[DFT (r2SCAN)] Y2Hf3N6 in C2/m, No. 12, (10-1) surface: surface energy σ = 1.22 J m-2
[DFT (r2SCAN)] NiB in Cmcm, (130) surface, no spin: surface energy σ = 1.98 J m-2
[DFT (r2SCAN)] TlLa2AlTa2O10 in C2/c, No. 15, (100) surface: surface energy σ = 0.22 J m-2
[DFT (r2SCAN)] Er6Cu2Al in Immm, No. 71, (103) surface: surface energy σ = 1.32 J m-2